Calculated properties

Sn in No. 10
functional: r²SCAN
ΔHf: 0.1 eV atom⁻¹
observed: Sn (grey, Fd-3m): formation enthalpy = -2.09 kJ/mol (298 K, relative to white Sn)

ZnSnN2 in No. 26
functional: r²SCAN
ΔHf: -0.1 eV atom⁻¹

LiCo(SO4)F in No. 2
functional: r2SCAN+U
ΔHf: -2.0 eV atom⁻¹

Ba3Cr4Mn2As6 in I4/mmm
functional: PBE
ΔHf: -0.6 eV atom⁻¹

TiFeCo2 in No. 123
functional: r²SCAN
ΔHf: -0.3 eV atom⁻¹

Rb2AgCeF6 in No. 225
functional: r2SCAN+U
ΔHf: -3.1 eV atom⁻¹

CeBr2Cl2 in No. 13
functional: r2SCAN+rVV10
ΔHf: -2.0 eV atom⁻¹

Y2AuBi in No. 139
functional: r²SCAN
ΔHf: -0.7 eV atom⁻¹

Y3Pd2 in No. 148
functional: PBEsol
ΔHf: -0.7 eV atom⁻¹

K2HfO3 in Immm
functional: r²SCAN
ΔHf: -2.6 eV atom⁻¹

InAlF4 in No. 216
functional: PBE
ΔHf: -2.8 eV atom⁻¹

TlYO2Cl2 in No. 59
functional: r²SCAN
ΔHf: -2.1 eV atom⁻¹

Mn2Co4SnGe in No. 166
functional: r²SCAN
ΔHf: -0.2 eV atom⁻¹

BaS·8H2O in No. 38
functional: r2SCAN+rVV10
ΔHf: -1.1 eV atom⁻¹

Rb2NbVBr6 in No. 187
functional: r2SCAN+U+rVV10
ΔHf: -1.4 eV atom⁻¹

Ni3Fe2Te2O12 in No. 146
functional: r²SCAN
ΔHf: -1.2 eV atom⁻¹

CsAlO2 in No. 186
functional: PBE
ΔHf: -2.4 eV atom⁻¹

CoF2 in P3221
functional: r2SCAN+U
ΔHf: -2.1 eV atom⁻¹
observed: CoF2 (rutile, P42/mnm): formation enthalpy = -2.298 eV/atom

K2TlLa3Se6 in C2/m
functional: r2SCAN+rVV10
ΔHf: -1.9 eV atom⁻¹

V2AlB6 in No. 166
functional: r²SCAN
ΔHf: -0.5 eV atom⁻¹

cubic KBH4 in No. 216
functional: r²SCAN
ΔHf: -0.4 eV atom⁻¹
observed: formation enthalpy = -227 kJ/mol (cubic, 298 K)

KCoO2 in I-4
functional: r2SCAN+U
ΔHf: -1.4 eV atom⁻¹

K2NiAs2 in No. 63
functional: PBE
ΔHf: -0.3 eV atom⁻¹

antifluorite Rb2S in Fm-3m
functional: r²SCAN
ΔHf: -1.2 eV atom⁻¹
observed: formation enthalpy = -83.2 kcal/mol (298 K)

wolframite-type MnMoO4 in P2/c
functional: PBE
ΔHf: -1.8 eV atom⁻¹
observed: MnMoO4 (C2/m): formation enthalpy = -284.8 kcal/mol (298 K, solution calorimetry)

VO in No. 187
functional: r2SCAN+U
ΔHf: -2.1 eV atom⁻¹
observed: VO (face-centred cubic, Fm-3m): formation enthalpy = -431.8 kJ/mol (298 K)

NaLi4F5 in R-3m
functional: HSE06
ΔHf: -3.0 eV atom⁻¹

CrThN2H in No. 136
functional: r2SCAN+rVV10
ΔHf: -1.2 eV atom⁻¹

Suzuki-type Na6FeCl8
functional: r2SCAN+U
ΔHf: -1.9 eV atom⁻¹

CsAg2As in I41/amd
functional: r²SCAN
ΔHf: -0.2 eV atom⁻¹

AgCrSe2 in P63mc
functional: r²SCAN
ΔHf: -0.6 eV atom⁻¹

V6GaSb in No. 200
functional: r²SCAN
ΔHf: -0.2 eV atom⁻¹